Calculated properties

PBEsol predicts that Cd3HgO4 [Pm-3m] has an average volume per atom of 13 Å³ per atom.
r²SCAN predicts that AuNb₆Rh [Pm-3] has a ΔEf of -0.2 eV atom⁻¹.
HSE06 predicts that SiTiZr [I4/mmm] has a ΔEf of -0.8 eV atom⁻¹.
PET-OMat-S (machine-learned potential) gives B₂Mn₂Si [Cmmm] (-0.8% biaxial strain parallel to (001)) a lowest Γ-point phonon frequency excluding acoustic modes (imaginary reported as negative) of 205.6 1/cm.
PBEsol predicts that BiCs₂LaTe₄ [P2/m] has a transverse sound velocity vt of the polycrystalline aggregate of 1.562 km s⁻¹ and a Debye temperature from elastic constants of 150.5 K.
PBEsol+DMFT gives Cu₃NiP₄Ru₄ [P-43m] a largest paramagnetic-state d-shell local moment at long times of 0.064 μ_B, a maximum equal-time d-shell moment of 1.460 μ_B and a quasiparticle mass enhancement factor m*/mb of 1.125.
N12-SX predicts that GeO₄Sr₃ [Amm2] has a calculated band gap of 3.1 eV.
optB86b-vdW gives AlCuNiTi [F-43m] ((001) in-plane biaxial strain of +1%, no out-of-plane cell relaxation) a N(E) within ~0.2 eV of EF of 0.531 states/eV per atom, a mean magnitude of the group velocity on the Fermi surface of 3.090 10⁵ m/s, an elastic strain energy of 2.513 meV/atom and an average in-plane stress (tensile positive) of 3.172 GPa.